DFT results

Task: estimate the GW (G0W0@HSE06) result for BrISn (space group Pnma, No. 62).
Answer: theoretical smallest direct gap 3.627 eV

Q: What does rev-vdW-DF2 give for Pt2Se3Te3W (space group Cm, No. 8) (at 4 GPa)?
A: The volume is 22.8 Å³/atom.

Q: What does PBEsol+SOC give for Ag2ZnSnS4 (space group I-42m)?
A: The theoretical smallest direct gap is 0.201 eV.

Q: What does PBEsol give for Mg8SeTe7 (space group Pmm2, No. 25)?
A: The bulk modulus is 37 GPa.

Task: estimate the PET-OMAD-S (machine-learned potential) result for LaCuPb (space group P63mc) (-0.75% biaxial strain in the (10-10) plane).
Answer: energy relative to the unstrained cell 0.801 meV/atom and mean in-plane stress, positive in tension -0.695 GPa

Q: What does SCAN give for CaN6 (space group Fddd) (-1.2% biaxial strain in the (100) plane) (remark: doubtful)?
A: The hole mass (harmonic mean over directions) is 4.050 m_e.

Q: What does MVS give for Mg2S5Zn3 (space group Imm2, No. 44) (+1% [010] uniaxial strain)?
A: The electron effective mass is 0.25 m_e.

Q: What does HSE06 give for Gd2CrO6 (space group I-42m)?
A: The magnetic moment is 1.56 μB/atom.

Q: What does PBEsol give for Ga2In6N (space group Fm-3m, No. 225) (at the lattice parameters of Sc6Ga2N)?
A: The theoretical band gap is 0.00 eV.

Q: What does MACE-MPA-0 (machine-learned potential) give for CMo2P2Sr2 (space group C2/m, No. 12)?
A: The volume is 20.0 Å³/atom.

Task: estimate the r2SCAN result for RuSbZr (space group P31m, No. 157).
Answer: formation energy -0.64 eV/atom

Q: What does HSE06 give for Sr5Ca (space group P4/mmm)?
A: The density of states within about 0.2 eV of the Fermi level is 1.013 states/eV per atom.